{"compound": "LaScTa2O8", "space_group": "C2, no. 5", "system": "in the unit cell of LaLuTa2O8", "method": "HSE06", "average distance from each atom to its closest neighbor [Å]": 1.974, "Sc-site bond length averaged over the 8 nearest neighbours [Å]": 2.373}
{"compound": "Ru3Zn", "space_group": "I4/mmm, no. 139", "method": "PET-OMat-S (machine-learned potential)", "remark": "without LO-TO splitting", "maximum zone-center phonon frequency (no LO-TO splitting) [1/cm]": 225}
{"compound": "Hf2SiO", "space_group": "P63/mmc, no. 194", "system": "(0001) in-plane biaxial strain of +1.5%", "method": "r2SCAN", "strain-induced change in total energy [meV per atom]": 4.803, "avg. in-plane stress (+ = tension) [GPa]": 3.336}
{"compound": "YInAl2N4", "space_group": "I-4, no. 82", "method": "PBEsol", "static dielectric constant ε0": 11.5}
{"compound": "BaPd3Ga2", "space_group": "P6/mmm, no. 191", "method": "PBEsol", "bulk modulus K [GPa]": 108}
{"compound": "CsRbCd2P2", "space_group": "P-3m1, no. 164", "method": "PET-OMat-S (machine-learned potential)", "C44 [GPa]": 11.35, "νH": 0.237, "polycrystalline longitudinal sound velocity [km/s]": 3.374, "transverse sound velocity vt of the polycrystalline aggregate [km/s]": 1.980, "θD from the mean sound velocity [K]": 204.9}
{"compound": "BaRuP", "space_group": "P4/nmm", "method": "PBEsol", "remark": "without LO-TO splitting", "maximum zone-center phonon frequency (no LO-TO splitting) [1/cm]": 370}
{"compound": "Cs2KMoCl6", "space_group": "Fm-3m, no. 225", "method": "PBEsol+SOC", "largest local spin magnetic moment μ_spin [Bohr magnetons]": 2.400, "largest orbital moment magnitude on any atom [Bohr magnetons]": 0.063}
{"compound": "ZnAl2SiP4", "space_group": "I-42m", "system": "on the lattice of ZnGa2SiP4", "method": "PBEsol", "lowest optical phonon frequency at Γ (imaginary shown as negative) [1/cm]": 110.9}
{"compound": "Ag2PbSeTe2", "space_group": "Cmc21", "method": "PBEsol", "remark": "without LO-TO splitting", "maximum zone-center phonon frequency (no LO-TO splitting) [1/cm]": 161}
{"compound": "TaPtRhZn", "space_group": "I-4m2, no. 119", "method": "HSE06", "computed bandgap [eV]": 0.00}
{"compound": "Hf2FeCoAl8", "space_group": "I4/mmm, no. 139", "method": "PBEsol", "enthalpy of formation [eV per atom]": -0.32}
{"compound": "Al3N2As", "space_group": "P3m1, no. 156", "system": "in the unit cell of Al3N2P", "method": "PBEsol", "density of states within about 0.4 eV of the Fermi energy [states/eV per atom]": 0.166}
{"compound": "La2YFe3Si6", "space_group": "C2/m, no. 12", "method": "MS0", "density of states within about 0.4 eV of the Fermi energy [states/eV per atom]": 0.712}
{"compound": "Hg2Ge2P3Bi", "space_group": "C2, no. 5", "method": "mBEEF", "enthalpy of formation [eV per atom]": 0.10}
{"compound": "CdBeSSe", "space_group": "Pmn21, no. 31", "method": "PBEsol", "lowest optical phonon frequency at Γ (imaginary shown as negative) [1/cm]": 44.95, "mean clamped-ion dielectric constant": 6.327, "directionally averaged long-wavelength refractive index": 2.515}